Computed values

When ZrAgZn<sub>2</sub> [Fm-3m] is calculated with GGA-PBEsol, the lowest zone-center optical phonon frequency (negative if imaginary) is 128.1 1/cm, the λ is 0.477 and the electron mean free path λ (300 K) is 5.623 nm.
When PdCu<sub>4</sub>Sn [F-43m] is calculated with PET-OMAD-S (machine-learned potential), the lowest zone-center optical phonon frequency (negative if imaginary) is 38.17 1/cm.
When BaAuAlGe<sub>2</sub> [I4mm] is calculated with MACE-MPA-0 (machine-learned potential), the lowest zone-center optical phonon frequency (negative if imaginary) is 65.91 1/cm.
When CsCu<sub>2</sub>BiCl<sub>6</sub> [R-3] is calculated with SevenNet-0 (machine-learned potential), the lowest zone-center optical phonon frequency (negative if imaginary) is 28.43 1/cm.
We ran GGA-PBEsol on Hf2Co3Al [R-3m] and found that its lowest zone-center optical phonon frequency (negative if imaginary) is 91.19 1/cm.
When In<sub>4</sub>GaPSb<sub>4</sub> [R3m] is calculated with r²SCAN, the lowest zone-center optical phonon frequency (negative if imaginary) is 27.35 1/cm.
When Mn2SnSe4 [Cmmm] (on the lattice of Mn2SnS4) is calculated with r²SCAN, the lowest zone-center optical phonon frequency (negative if imaginary) is 68.80 1/cm.
We ran rev-vdW-DF2 on ZrTeS<sub>4</sub> [P2/m] and found that its lowest zone-center optical phonon frequency (negative if imaginary) is 49.15 1/cm.